[r2SCAN+rVV10] B2 ScCu(2 1 1) surface: E_vac − EF = 3.36 eV
[r2SCAN] Tm2Ru (I4/mcm), (100) surface: E_vac − EF = 2.33 eV
[r2SCAN] Hf2NbAl (Cmcm), (001) surface: E_vac − EF = 4.31 eV
[r2SCAN] YNiSi2(1 1 0) surface (Cmcm, #63), spin polarisation off: E_vac − EF = 3.25 eV
[r2SCAN] Sc2SiSe (Cmcm), (010) surface: E_vac − EF = 3.50 eV
[r2SCAN] TiW5 (Cmmm), (131) surface: E_vac − EF = 4.81 eV
[r2SCAN+D4] IrPt(0001) surface (R-3m, #166): E_vac − EF = 5.48 eV
[r2SCAN] La2NiP2(10-12) surface (P6_3/mmc, #194), spin polarisation off: E_vac − EF = 2.43 eV
[r2SCAN] MoCoB2 (Pnma), (102) surface: E_vac − EF = 3.91 eV
[r2SCAN] Sc3As2(0 1 3) surface (Pnma, #62): E_vac − EF = 3.50 eV
[r2SCAN] YNi5 (P6/mmm), (20-21) surface: E_vac − EF = 3.95 eV
[r2SCAN] ThAl4Si2(0 1 0) surface (Cmmm, #65): E_vac − EF = 4.47 eV